Simulation summary

Y2Pd5Cu5 (space group Pmmm) by DFT (r2SCAN) → colour CIELAB (L*) 81, colour CIELAB (a*) 1, colour CIELAB (b*) 4, colour CIELAB (C*) 4
In2TeSe4 (space group I4/m) by r2SCAN+rVV10 → electrons per atom (filled shells, In 5s) 1.0, band centre from the valence band top (filled shells, In 5s) -5.75 eV, electrons per atom (filled shells, In 5p) 1.6, electrons per atom (filled shells, Te 5s) 2.0, band centre from the valence band top (filled shells, Te 5s) -9.96 eV, electrons per atom (filled shells, Te 5p) 3.7